Simulation summary

According to HISS, silicon dangling bond with two Si neighbors and one O neighbor, near the interface between Si(001) and Al₂O₃ (0.6 Å into the Si from interface 1, the upper (001) face of Si against Al2O3, total charge 0, reaction: among the atoms of Si-H + HCl, a step that breaks Si-H and O-H and forms Si-Cl, Al-O and H-H) (remark: one path at one site in one model; a more direct path may be much lower; not checked against measurements) has an energy of the transition state relative to the neutral passivated site alone and HCl in the gas of 1.43 eV. At the RPBE level, an As dangling bond backed by one As atom, one Ga atom and one In atom near the Al₂O₃ interface with the As-terminated (001) face of In₀.₅Ga₀.₅As (1.3 Å into the In0.5Ga0.5As from interface 1, the upper As-terminated (001) face of In0.5Ga0.5As against Al2O3, total charge 0, reaction: among the atoms of As-H + HCl, a step that breaks As-H and As-H and forms H-H) (remark: one path at one site in one model; a more direct path may be much lower; not checked against measurements) shows an energy of the transition state relative to the neutral passivated site alone and HCl in the gas of 1.76 eV.